Simulation summary

At the transition-state theory on ωB97M-V//r2SCAN+rVV10 level, the reaction [C7H5O2]* + HfCl4 → Cl* + [C7H5O2]HfCl3* at a full inhibitor layer of benzoic acid (bound by PhCOOH + OH* → C7H5O2* + H2O; 5.0 per nm²) on non-crystalline HfO2 with 6.7 surface OH groups per square nanometer (cell footprint 1.19 nm², gas pressure set to 10 Pa) (remark: not checked against measurements; from a constrained structure, not a true saddle; one patch of a glass that a learned potential made; with estimated vibrations) shows an Arrhenius Ea of the reaction from the adsorbed state at 250 °C of 3.21 eV, a log10 of the rate constant from the adsorbed state in s⁻¹ at 250 °C of -19.5 and a log10 γ (γ = reaction probability per collision) at 250 °C of -32.3. According to transition-state theory on optB88-vdW//r2SCAN+rVV10, the reaction HfCl4 → HfCl3* + Cl* at a full inhibitor layer of butyltrihydroxysilane (bound by Si(nBu)(OH)3 → SiC4H11O3* + ½ H2; 5.4 per nm²) on bare Cu(111) (1.48 nm² cell, gas at 10 Pa) (remark: not checked against measurements; from a constrained structure, not a true saddle; includes a rearrangement of the surface; the reference layer relaxed to a lower form; the top may be a constrained point on the way into the layer; with estimated vibrations) has an Arrhenius Ea of the reaction from the adsorbed state at 250 °C of 1.83 eV, a log10 of the rate constant from the adsorbed state in s⁻¹ at 250 °C of -4.5 and a log10 of the site-normalized forward reaction rate in s⁻¹ at 250 °C, treating the reaction as irreversible of -14.4. According to transition-state theory on rev-vdW-DF2//r2SCAN+rVV10, the reaction [C4H9S]* + AlHMe2 → Me* + [C4H9S]AlHMe (AlHMe2 = hydridodimethylaluminium) at a full inhibitor layer of butanethiol (bound by BuSH → C4H9S* + ½ H2; 5.6 per nm²) on clean TiN (100) facet (cell footprint 1.78 nm², gas pressure set to 10 Pa) (remark: not checked against measurements; from a constrained structure, not a true saddle; its electronic state is in doubt; other bonds change too; the reference layer relaxed to a lower form; the top may be a constrained point on the way into the layer; with estimated vibrations) has an Arrhenius Ea of the reaction from the adsorbed state at 250 °C of 1.33 eV and a log10 of the rate constant from the adsorbed state in s⁻¹ at 250 °C of -0.7. At the transition-state theory on optB88-vdW//r2SCAN+rVV10 level, the reaction Ru(acac)2(CO)2 → Ru(acac)(CO)2* + acac* (Ru(acac)2(CO)2 = bis(acetylacetonato)dicarbonylruthenium) on w-CoO(0001) with a bridging OH density of 5.7 × 10¹⁴ cm⁻² (Co native oxide model) (cell footprint 1.40 nm², gas pressure set to 10 Pa) (remark: r2SCAN+rVV10 missed its lab check on sticking probabilities; a lower path may exist; a lower, reacted state exists; this method nearly closes the oxide's gap) shows an Arrhenius Ea of the reaction from the adsorbed state at 250 °C of 1.19 eV, a log10 of the rate constant from the adsorbed state in s⁻¹ at 250 °C of 0.1, a base-10 logarithm of the reverse rate coefficient in s⁻¹ at 250 °C of -1.4 and a log10 of the site-normalized forward reaction rate in s⁻¹ at 250 °C, treating the reaction as irreversible of -4.9. At the transition-state theory on rev-vdW-DF2//r2SCAN+rVV10 level, the reaction MoCl5 → MoCl4* + Cl* at a full inhibitor layer of 1,3-diisopropylimidazol-2-ylidene (bound by IiPr → C9H15N2* + ½ H2; 2.0 per nm²) on clean Mo(110) (cell footprint 1.54 nm², gas pressure set to 10 Pa) (remark: not checked against measurements; each molecule is taken to wait as the bound ion; from a constrained structure, not a true saddle; the adsorbed precursor is ionized, so this holds only at about one per cell; the reference layer relaxed to a lower form; with estimated vibrations) shows an Arrhenius Ea of the reaction from the adsorbed state at 400 °C of 0.34 eV, a log10 of the rate constant from the adsorbed state in s⁻¹ at 400 °C of 9.5 and a log10 of the site-normalized forward reaction rate in s⁻¹ at 400 °C, treating the reaction as irreversible of 4.1. According to transition-state theory on r2SCAN+rVV10, the reaction Ru(acac)3 → C15H20O6Ru* + H* (by C-H scission; Ru(acac)3 = tris(acetylacetonato)ruthenium) on clean Pt(111) (cell footprint 1.67 nm², gas pressure set to 10 Pa) (remark: this method missed its lab check on sticking probabilities; its electronic state is in doubt; the adsorbed molecule has a nearly broken bond) has an Arrhenius Ea of the reaction from the adsorbed state at 250 °C of 1.19 eV, a base-10 logarithm of the Arrhenius A factor for reaction from the adsorbed precursor state in s⁻¹ at 250 °C of 11.8 and a log10 of the rate constant from the adsorbed state in s⁻¹ at 250 °C of 0.3. According to transition-state theory on optB88-vdW//r2SCAN+rVV10, the reaction O-H* + Ru(PhEt)(Et-chd) → O-Ru(PhEt)(Et-chd·H)* (Ru(PhEt)(Et-chd) = (1-ethyl-1,4-cyclohexadiene)(ethylbenzene)ruthenium) on amorphous Si2N2O slab bearing NH2 (1.7 nm⁻²), OH (3.4 nm⁻²) and NH (3.4 nm⁻²) (cell footprint 1.18 nm², gas pressure set to 10 Pa) (remark: r2SCAN+rVV10 missed its lab check on sticking probabilities; a lower path may exist; its edge-sharing tetrahedra may be unusually reactive; one patch of a glass that a learned potential made; the slab has a lower form) has an Arrhenius Ea of the reaction from the adsorbed state at 250 °C of 1.50 eV, a log10 of the rate constant from the adsorbed state in s⁻¹ at 250 °C of -2.3, a base-10 logarithm of the reverse rate coefficient in s⁻¹ at 250 °C of 4.8 and a log10 of the site-normalized forward reaction rate in s⁻¹ at 250 °C, treating the reaction as irreversible of -6.2. According to transition-state theory on r2SCAN+rVV10, the reaction Hf(NMe2)4 → C8H23HfN4* + H* (by C-H scission; Hf(NMe2)4 = tetrakis(dimethylamido)hafnium) at a full inhibitor layer of butanal (bound by butanal → C4H7O* + ½ H2; 6.1 per nm²) on clean Co(0001) (cell footprint 1.47 nm², gas pressure set to 10 Pa) (remark: not checked against measurements; a structure isn't fully relaxed; from a constrained structure, not a true saddle; the inhibitors move aside, over an unknown barrier; with estimated vibrations) has an Arrhenius Ea of the reaction from the adsorbed state at 250 °C of 5.42 eV, a base-10 logarithm of the Arrhenius A factor for reaction from the adsorbed precursor state in s⁻¹ at 250 °C of 9.9, a log10 of the rate constant from the adsorbed state in s⁻¹ at 250 °C of -42.3 and a log10 γ (γ = reaction probability per collision) at 250 °C of -57.0. At the transition-state theory on rev-vdW-DF2//r2SCAN+rVV10 level, the reaction HfCl4 → HfCl3* + Cl* at a full inhibitor layer of CF3C2H4SH (bound by CF3C2H4SH → C3H4SF3* + ½ H2; 6.1 per nm²) on clean W(110) (cell footprint 1.48 nm², gas pressure set to 10 Pa) (remark: not checked against measurements; a higher saddle may lie on the way; an inhibitor lifts off the surface, over an unknown barrier; from a constrained structure, not a true saddle; includes a rearrangement of the surface; the inhibitors move aside, over an unknown barrier; the top may be a constrained point on the way into the layer; with estimated vibrations) shows an Arrhenius Ea of the reaction from the adsorbed state at 250 °C of 3.10 eV, a log10 of the rate constant from the adsorbed state in s⁻¹ at 250 °C of -18.6 and a log10 γ (γ = reaction probability per collision) at 250 °C of -33.6. According to transition-state theory on r2SCAN+rVV10, the reaction MoCl5 → MoCl4(Cl)* + Cl* (in which the surface's Si-Cl bond parts, with what it took from the surface in brackets) on dimerized Si(100)-(2×1) surface saturated with one Cl atom per dimer atom (cell footprint 1.18 nm², gas pressure set to 10 Pa) (remark: this method missed its lab check on sticking probabilities) has an Arrhenius Ea of the reaction from the adsorbed state at 250 °C of 0.80 eV, a base-10 logarithm of the Arrhenius A factor for reaction from the adsorbed precursor state in s⁻¹ at 250 °C of 11.1, a log10 of the rate constant from the adsorbed state in s⁻¹ at 250 °C of 3.4, a base-10 logarithm of the reverse rate coefficient in s⁻¹ at 250 °C of 4.0 and a log10 of the site-normalized forward reaction rate in s⁻¹ at 250 °C, treating the reaction as irreversible of -6.2. At the transition-state theory on r2SCAN+rVV10 level, the reaction O-H* + Al(iBu)3 → O-Al(iBu)2* + isobutane (Al(iBu)3 = triisobutylaluminium) at a full inhibitor layer of (dimethylamino)trimethylsilane (bound by SiMe3(NMe2) + H* → SiC3H9* + C2H7N; 2.8 per nm²), less one molecule per cell, on non-crystalline SiO2 with 4.1 surface OH groups per square nanometer (cell footprint 1.45 nm², gas pressure set to 10 Pa) (remark: not checked against measurements; one patch of a glass that a learned potential made; the slab has a lower form; with estimated vibrations) shows an Arrhenius Ea of the reaction from the adsorbed state at 250 °C of 0.65 eV, a base-10 logarithm of the Arrhenius A factor for reaction from the adsorbed precursor state in s⁻¹ at 250 °C of 13.1, a log10 of the rate constant from the adsorbed state in s⁻¹ at 250 °C of 6.8, a base-10 logarithm of the reverse rate coefficient in s⁻¹ at 250 °C of -10.8, an Arrhenius activation energy of the gaseous product's desorption step, 250 °C of 0.28 eV and a log10(A_des / s⁻¹) for the gaseous product at 250 °C of 15.3. According to transition-state theory on rev-vdW-DF2//r2SCAN+rVV10, the reaction O-H* + Ru(EtCp)2 → O-Ru(EtCp)* + EtCpH (Ru(EtCp)2 = bis(ethylcyclopentadienyl)ruthenium) at a full inhibitor layer of aniline (bound by aniline + OH* → C6H6N* + H2O; 4.3 per nm²) on non-crystalline InGaZnO4 with 6.9 surface OH groups per square nanometer (cell footprint 1.16 nm², gas pressure set to 10 Pa) (remark: not checked against measurements; a higher saddle may lie on the way; one patch of a glass that a learned potential made; the slab has a lower form; with estimated vibrations) has an Arrhenius Ea of the reaction from the adsorbed state at 250 °C of 3.90 eV, a log10 of the rate constant from the adsorbed state in s⁻¹ at 250 °C of -24.9, a base-10 logarithm of the reverse rate coefficient in s⁻¹ at 250 °C of 13.0 and a log10 γ (γ = reaction probability per collision) at 250 °C of -37.7. According to transition-state theory on rev-vdW-DF2//r2SCAN+rVV10, the reaction C3H8ClSi* + H2O → SiMe3Cl + OH* at a full inhibitor layer of chlorotrimethylsilane (bound by SiMe3Cl → SiC3H8Cl* + ½ H2; 2.5 per nm²) on clean Ru(0001) (cell footprint 1.57 nm², gas pressure set to 10 Pa) (remark: r2SCAN+rVV10 missed its lab check on layers' densities and losses; a barrierless path may exist; a higher saddle may lie on the way; includes a rearrangement of the surface; other bonds change too; some of the layer's molecules broke further as it was packed) has an Arrhenius Ea of the reaction from the adsorbed state at 250 °C of 0.31 eV and a log10 of the rate constant from the adsorbed state in s⁻¹ at 250 °C of 9.5. According to transition-state theory on ωB97M-V//r2SCAN+rVV10, the reaction MoO2Br* + H2 → MoHO2* + HBr on AlN(0001), with NH2 on three in four of the top Al atoms and NH3 on the rest, carrying the product of N-H* + MoO2Br2 → N-MoO2Br* + HBr (1.00 nm² cell, gas at 10 Pa) (remark: not checked against measurements; an unconfirmed saddle; the polar slab has an unscreened field; the precursor's own reaction is doubtful; with estimated vibrations) has an Arrhenius Ea of the reaction from the adsorbed state at 250 °C of 1.69 eV, a log10 of the rate constant from the adsorbed state in s⁻¹ at 250 °C of -4.7 and a log10 γ (γ = reaction probability per collision) at 250 °C of -17.3. At the transition-state theory on optB88-vdW//r2SCAN+rVV10 level, the reaction [C2H6N]* + HfCl4 → Cl* + [C2H6N]HfCl3 at a full inhibitor layer of bis(dimethylamino)dimethylsilane (bound by SiMe2(NMe2)2 → SiC4H12N* + C2H6N*; 1.3 per nm²) on distorted bare cubic TaN(100) surface (cell footprint 1.54 nm², gas pressure set to 10 Pa) (remark: not checked against measurements; from a constrained structure, not a true saddle; its electronic state is in doubt; the ideal slab's distortion is peculiar to this cell; the true top may be higher; with estimated vibrations) shows an Arrhenius Ea of the reaction from the adsorbed state at 250 °C of 1.25 eV, a log10 of the rate constant from the adsorbed state in s⁻¹ at 250 °C of 1.1 and a log10 γ (γ = reaction probability per collision) at 250 °C of -4.6. At the transition-state theory on optB88-vdW//r2SCAN+rVV10 level, the reaction O-H* + Hf(NMe2)4 → O-Hf(NMe2)3* + HNMe2 (Hf(NMe2)4 = tetrakis(dimethylamido)hafnium) at a full inhibitor layer of acetylacetone (enol) (bound by Hacac + OH* → C5H7O2* + H2O; 2.5 per nm²), less one molecule per cell, on model Ru native oxide: disordered RuO2 overlayer on Ru(0001), 3.8 OH per nm² (cell footprint 1.57 nm², gas pressure set to 10 Pa) (remark: not checked against measurements; an unconfirmed saddle; its electronic state is in doubt; one patch of a glass that a learned potential made; other bonds change too; with estimated vibrations) shows an Arrhenius Ea of the reaction from the adsorbed state at 250 °C of 0.19 eV, a log10 of the rate constant from the adsorbed state in s⁻¹ at 250 °C of 8.2, a base-10 logarithm of the reverse rate coefficient in s⁻¹ at 250 °C of 1.1 and a log10 γ (γ = reaction probability per collision) at 250 °C of 0.0. At the transition-state theory on HSE06-D3(BJ)//r2SCAN+rVV10 level, the reaction O-H* + Ru(cymene)(chd) → O-Ru(cymene)(chd·H)* (Ru(cymene)(chd) = (1,3-cyclohexadiene)(p-cymene)ruthenium) on amorphous Ta2O5 with 4.7 OH per nm² (1.27 nm² cell, gas at 10 Pa) (remark: r2SCAN+rVV10 missed its lab check on sticking probabilities; a lower path may exist; one patch of a glass that a learned potential made; the slab has a lower form) shows an Arrhenius Ea of the reaction from the adsorbed state at 250 °C of 0.93 eV, a log10 of the rate constant from the adsorbed state in s⁻¹ at 250 °C of 3.1 and a log10 of the site-normalized forward reaction rate in s⁻¹ at 250 °C, treating the reaction as irreversible of 2.9. According to transition-state theory on HSE06-D3(BJ)//r2SCAN+rVV10, the reaction Cl* + SiH3Cl → H* + SiH2Cl2 on Si0.5Ge0.5(100)-(2×1), with one Cl on each dimer atom (1.22 nm² cell, gas at 10 Pa) (remark: r2SCAN+rVV10 missed its lab check on sticking probabilities; one random arrangement of the alloy) has an Arrhenius Ea of the reaction from the adsorbed state at 250 °C of 1.38 eV, a log10 of the rate constant from the adsorbed state in s⁻¹ at 250 °C of -2.3, a base-10 logarithm of the reverse rate coefficient in s⁻¹ at 250 °C of -0.2 and a log10 γ (γ = reaction probability per collision) at 250 °C of -15.6. At the transition-state theory on ωB97M-V//r2SCAN+rVV10 level, the reaction Ru(C6H6)(chd·H)* + H2 → Ru(chd·H)(H2)* + C6H6 (with the co-reactant's H-H bond parted) on amorphous Al2O3 at 7.2 OH·nm⁻² bearing the O-Ru(C6H6)(chd·H)* species left when Ru(C6H6)(chd) reacts with O-H* and the H goes onto the chd ring (cell footprint 1.11 nm², gas pressure set to 10 Pa) (remark: not checked against measurements; a higher saddle may lie on the way; a lower path may exist; one patch of a glass that a learned potential made; the slab has a lower form; with estimated vibrations) shows an Arrhenius Ea of the reaction from the adsorbed state at 250 °C of 1.10 eV, a log10 of the rate constant from the adsorbed state in s⁻¹ at 250 °C of 1.5 and a log10 γ (γ = reaction probability per collision) at 250 °C of -11.3. According to transition-state theory on r2SCAN+rVV10, the reaction Ru(CO)3(tmm·H)* + H2 → Ru(CO)2(tmm·H)(H2)* + CO on amorphous MoO3 with 4.1 OH per nm² (a model of molybdenum's native oxide), carrying the product of O-H* + Ru(tmm)(CO)3 → O-Ru(CO)3(tmm·H)* (cell footprint 1.46 nm², gas pressure set to 10 Pa) (remark: not checked against measurements; one patch of a glass that a learned potential made; the ligand could probably leave far faster unaided; with estimated vibrations) has an Arrhenius Ea of the reaction from the adsorbed state at 250 °C of 1.63 eV, a base-10 logarithm of the Arrhenius A factor for reaction from the adsorbed precursor state in s⁻¹ at 250 °C of 13.5, a log10 of the rate constant from the adsorbed state in s⁻¹ at 250 °C of -2.2, a base-10 logarithm of the reverse rate coefficient in s⁻¹ at 250 °C of 8.4 and a log10 γ (γ = reaction probability per collision) at 250 °C of -13.2. At the transition-state theory on HSE06-D3(BJ)//r2SCAN+rVV10 level, the reaction Mo(PhEt)(PhEt·H)* + H2 → MoH(PhEt)(PhEt·H)* + H* (with that H on an atom that held the fragment) on β-Si3N4(0001) with 6.0 OH and 6.0 NH per nm², carrying the product of O-H* + Mo(PhEt)2 → O-Mo(PhEt)(PhEt·H)* (1.50 nm² cell, gas at 10 Pa) (remark: not checked against measurements; a lower path may exist; the reference surface relaxed to a lower form; the slab has a lower form; the surface rearranged as it relaxed) shows an Arrhenius Ea of the reaction from the adsorbed state at 250 °C of 0.97 eV, a log10 of the rate constant from the adsorbed state in s⁻¹ at 250 °C of 1.5 and a log10 of the site-normalized forward reaction rate in s⁻¹ at 250 °C, treating the reaction as irreversible of -6.1.